Calculated properties

When the (11-20) facet of FeNi2Pt2 (R3m, rhombohedral) (9.3-Å-thick slab) is calculated with optB88-vdW (remark: doubtful: it includes the strain energy of another functional's geometry), the specific surface energy is 2.39 J/m^2. When the (100) facet of BaBr3Rb (Pmmn, orthorhombic) (7.3-Å-thick slab) is calculated with HSE12s (remark: doubtful: it includes the strain energy of another functional's geometry), the specific surface energy is 0.21 J/m^2. We ran HSE06 on the (11-20) surface of NiF3 (R-3) (9.6 Å film) (remark: doubtful: it includes the strain energy of another functional's geometry) and found that its specific surface energy is 0.26 J/m^2. When the (11-20) facet of Ag2BiPSr2 (P3m1, trigonal) (9.3-Å-thick slab) is calculated with r2SCAN (remark: doubtful: it includes the strain energy of another functional's geometry), the specific surface energy is 0.56 J/m^2. We ran MEAM (force field) on the (100) facet of PdV (Pnma, orthorhombic) (9.2-Å-thick slab) and found that its specific surface energy is 2.22 J/m^2. We ran LDA on the (100) facet of Zn3Zr2 (P4/mbm, tetragonal) (12.9-Å-thick slab) (remark: doubtful: it includes the strain energy of another functional's geometry) and found that its specific surface energy is 2.04 J/m^2. When the (100) surface of HfGeO4 (P-421m) (4.6 Å film) is calculated with PBEsol, the specific surface energy is 1.10 J/m^2. We ran PBEsol on the (11-20) facet of AlBa2Pd6Sb (R-3m, rhombohedral) (13.7-Å-thick slab) (remark: doubtful: the cells may differ in a second way, such as a distortion that only some of them made, so their differences needn't come from the stated change) and found that its specific surface energy is 0.90 J/m^2. When the (111) surface of NpH2 (Fm-3m) (8.9 Å film) is calculated with PBEsol (remark: not the ground state), the specific surface energy is 1.12 J/m^2. We ran BEEF-vdW on the (001) facet of Cu4Y (I4/mmm, tetragonal) (8.9-Å-thick slab) (remark: doubtful: it includes the strain energy of another functional's geometry) and found that its specific surface energy is 1.16 J/m^2. We ran HSE06 on the (110) facet of Co2GeNi2Si3 (Fmm2, orthorhombic) (8.8-Å-thick slab) (remark: doubtful: it includes the strain energy of another functional's geometry) and found that its specific surface energy is 1.07 J/m^2. When the (10-11) facet of Cu3Si2 (R-3m, rhombohedral) (9.3-Å-thick slab) is calculated with N12 (remark: doubtful: it includes the strain energy of another functional's geometry), the specific surface energy is 1.46 J/m^2. When the (100) facet of AcAsOZn (P4/nmm, tetragonal) (4.1-Å-thick slab) is calculated with MACE-MPA-0 (machine-learned potential), the specific surface energy is 0.72 J/m^2. We ran HSE06 on the (010) surface of Sr2Bi2O2Te3 (C2/m) (8.5 Å film) (remark: doubtful: it includes the strain energy of another functional's geometry) and found that its specific surface energy is 0.43 J/m^2. We ran PBEsol on the (100) facet of Al2Ni2Y (I4/mmm, tetragonal) (4.0-Å-thick slab) and found that its specific surface energy is 1.57 J/m^2. We ran SevenNet-l3i5 (machine-learned potential) on the (100) surface of Co2PtNi8 (C2/m) (12.3 Å film) and found that its specific surface energy is 2.62 J/m^2.